Calculated properties

cubic CoBe₄Al [F-43m, No. 216]
functional: r²SCAN
density: 3.87 g/cm3
energy above the lowest-energy combination of other phases: -139 meV/atom
cohesive energy per atom: 4.25 eV per atom

CaPb2MgTe2O12 [I41md]
functional: r2SCAN+rVV10
density: 6.80 g/cm3
energy above the lowest-energy combination of other phases: 40 meV/atom
cohesive energy per atom: 4.35 eV per atom

tetragonal RbSrRu₄As₄ [P4/mmm, No. 123]
functional: r²SCAN
density: 6.80 g/cm3
cohesive energy per atom: 4.55 eV per atom
Fermi-level density of states: 0.375 per eV per atom

monoclinic boron oxide (B₂O₃) [Pc, No. 7]
functional: r²SCAN
density: 1.72 g/cm3
energy above the lowest-energy combination of other phases: 38 meV/atom
cohesive energy per atom: 6.69 eV per atom
lab value: B2O3 (amorphous): density 1.81 g/cm³ (quenched glass); B2O3 (phase not stated): cohesive energy 3145.7 kJ/mol (298 K, standard enthalpy of atomisation)

GaGe2Bi [I-42d]
functional: r2SCAN+rVV10
density: 6.49 g/cm3
energy above the lowest-energy combination of other phases: 108 meV/atom
cohesive energy per atom: 3.32 eV per atom
Fermi-level density of states: 0.07 per eV per atom

orthorhombic niobium oxyphosphate (NbO(PO₄)) [P2₁2₁2₁, No. 19]
functional: r2SCAN+rVV10
density: 3.45 g/cm3
energy above the lowest-energy combination of other phases: 17 meV/atom
cohesive energy per atom: 6.20 eV per atom

cubic IrPd₁₂Cu₇Au₁₂ [Pm-3m, No. 221]
functional: r²SCAN
density: 14.62 g/cm3
cohesive energy per atom: 3.96 eV per atom
Fermi-level density of states: 0.472 per eV per atom

tetragonal ordered IrGa₀.₅Al₀.₅ [P4/mmm, No. 123]
functional: r²SCAN
density: 14.65 g/cm3
energy above the lowest-energy combination of other phases: 16 meV/atom
cohesive energy per atom: 5.89 eV per atom
Fermi-level density of states: 0.35 per eV per atom

orthorhombic KBa₇Ni₉Ru₃Zn₄GeAs₁₅ [Pmm2, No. 25]
functional: r²SCAN
density: 6.45 g/cm3
energy above the lowest-energy combination of other phases: 50 meV/atom
cohesive energy per atom: 3.91 eV per atom
Fermi-level density of states: 0.54 per eV per atom

triclinic CaCdMn₁₁Al₇Si₁₁O₄₄(AsO₄) [P1, No. 1]
functional: r2SCAN+U
density: 4.31 g/cm3
energy above the lowest-energy combination of other phases: 24 meV/atom

tetragonal DyNi₂P₂ [I4/mmm, No. 139]
functional: r²SCAN
density: 8.21 g/cm3
energy above the lowest-energy combination of other phases: -11 meV/atom
Fermi-level density of states: 0.30 per eV per atom

GeNb2O6 [C2/c]
functional: PBEsol
density: 5.14 g/cm3
energy above the lowest-energy combination of other phases: 12 meV/atom

LuBiAsCl3 [P-3]
functional: r2SCAN+rVV10
density: 5.13 g/cm3
energy above the lowest-energy combination of other phases: 58 meV/atom
cohesive energy per atom: 4.06 eV per atom

tetragonal Ti₄Fe₃Cd₂ [I4/mmm, No. 139]
functional: r²SCAN
density: 6.96 g/cm3
energy above the lowest-energy combination of other phases: 31 meV/atom
cohesive energy per atom: 4.01 eV per atom
Fermi-level density of states: 0.62 per eV per atom

trigonal Hf₄N₅H₂ [P-3m1, No. 164]
functional: PBEsol
density: 11.30 g/cm3
energy above the lowest-energy combination of other phases: 57 meV/atom
Fermi-level density of states: 0.23 per eV per atom

rhombohedral K₆ZnAs₂Te [R-3m, No. 166]
functional: r2SCAN+rVV10
density: 2.51 g/cm3
energy above the lowest-energy combination of other phases: 1 meV/atom
cohesive energy per atom: 2.35 eV per atom

tetragonal Ga₂AlN₃ [P-4m2, No. 115]
functional: r²SCAN
density: 5.21 g/cm3
energy above the lowest-energy combination of other phases: 16 meV/atom
cohesive energy per atom: 4.89 eV per atom

orthorhombic gold (Au) [Pmmm, No. 47]
functional: r2SCAN+rVV10
density: 17.75 g/cm3
cohesive energy per atom: 3.75 eV per atom
Fermi-level density of states: 0.258 per eV per atom
lab value: Au (Fm-3m): cohesive energy 92 kcal/mol, or 3.99 eV per atom (evaporation energy); Au (fc cubic, Fm-3m): density 19.3 g/cm³ (293 K)

triclinic LiCu₇Mo₃O₁₆(ClO₄) [P1, No. 1]
functional: HSE06
density: 4.20 g/cm3

cubic Li₂MgGe [Fm-3m, No. 225]
functional: r²SCAN
density: 2.94 g/cm3
energy above the lowest-energy combination of other phases: 99 meV/atom
cohesive energy per atom: 2.48 eV per atom
Fermi-level density of states: 0.17 per eV per atom

orthorhombic CsHfON [I2₁2₁2₁, No. 24]
functional: r²SCAN
density: 6.44 g/cm3
energy above the lowest-energy combination of other phases: 55 meV/atom
cohesive energy per atom: 5.70 eV per atom

hexagonal CuMoSBr [P6₃/m, No. 176]
functional: r²SCAN
density: 4.75 g/cm3
energy above the lowest-energy combination of other phases: 198 meV/atom
cohesive energy per atom: 3.95 eV per atom
Fermi-level density of states: 0.44 per eV per atom

Hf2TiMo3C6 [P63/mcm]
functional: r²SCAN
density: 9.77 g/cm3
energy above the lowest-energy combination of other phases: 15 meV/atom
cohesive energy per atom: 7.29 eV per atom
Fermi-level density of states: 0.04 per eV per atom

tetragonal W₂₈Tc₄Si₇ [P4mm, No. 99]
functional: r²SCAN
density: 15.99 g/cm3
cohesive energy per atom: 7.31 eV per atom
Fermi-level density of states: 0.354 per eV per atom

Ba3SrGa2Sb2O12 [R3m]
functional: r²SCAN
density: 6.53 g/cm3
energy above the lowest-energy combination of other phases: 44 meV/atom
cohesive energy per atom: 5.04 eV per atom

Li2Ni31O32 [R-3m]
functional: r2SCAN+U
density: 6.59 g/cm3
energy above the lowest-energy combination of other phases: 23 meV/atom

KNaC2 [Pnma]
functional: r²SCAN
density: 1.88 g/cm3
energy above the lowest-energy combination of other phases: 131 meV/atom
cohesive energy per atom: 4.19 eV per atom

Ca6RhCu5As6 [P-62m]
functional: HSE06
density: 5.03 g/cm3
energy above the lowest-energy combination of other phases: 44 meV/atom

Mg2TiSnO6 [R3]
functional: r²SCAN
density: 4.80 g/cm3
energy above the lowest-energy combination of other phases: 32 meV/atom
cohesive energy per atom: 5.59 eV per atom

orthorhombic CsDyCdSe₃ [Cmcm, No. 63]
functional: r²SCAN
density: 5.58 g/cm3
energy above the lowest-energy combination of other phases: -7 meV/atom
lab value: density 5.755 g/cm³ (orthorhombic, 153 K, X-ray density)

orthorhombic BaNiIr [Imma, No. 74]
functional: r²SCAN
density: 11.18 g/cm3
energy above the lowest-energy combination of other phases: 185 meV/atom
cohesive energy per atom: 4.63 eV per atom
Fermi-level density of states: 0.53 per eV per atom

hexagonal Ni₂Sn [P6₃/mmc, No. 194]
functional: r²SCAN
density: 9.57 g/cm3
energy above the lowest-energy combination of other phases: 81 meV/atom
Fermi-level density of states: 0.60 per eV per atom